Simulation summary

According to HSE06@PBE, an atomically thin sheet of hafnium zirconium sulfide (Hf₂ZrS₆) (-1% biaxial strain in its plane) has an EA of 4.85 eV.

According to HSE, an atomically thin sheet of PbSnSSe (remark: doubtful) has an EA of 2.39 eV.

At the GGA-PBE level, an atomically thin sheet of hafnia (HfO₂) (+1.2% biaxial strain in its plane) shows an EA of 2.87 eV.

According to RPBE, an atomically thin sheet of hafnium platinum sulfide (HfPtS₄) (+0.5% biaxial strain in its plane) has an EA of 5.18 eV.